Zr₂Al(101) slab (I4/mcm), 4.2 Å film
functional: GGA-PBE
electronic density of states near the Fermi level (within about 0.2 eV): 1.490 states/eV per atom

InTiAs₂ (P3m1)
functional: GGA-PBE
electronic density of states near the Fermi level (within about 0.2 eV): 0.686 states/eV per atom
largest local magnetic moment (spin contribution): 0.583 μB

LiMg₂Pt(110) slab (Fm3̄m), 6.8 Å film
functional: GGA-PBE
electronic density of states near the Fermi level (within about 0.2 eV): 0.448 states/eV per atom

TiOBr (Pmmn)
functional: vdW-DF-C09
electronic density of states near the Fermi level (within about 0.2 eV): 0.520 states/eV per atom